Calculated properties

At the r2SCAN+U level, Cs7Fe2O8 (P2_1/c) shows a mean Bader charge (Cs) of 0.83 e, a mean Bader charge (Fe) of 1.77 e and a mean Bader charge (O) of -1.17 e.

At the r2SCAN+U level, Ni(NO3)2 (nickel nitrate) (Pmn2_1) shows a calculated band gap of 3.23 eV.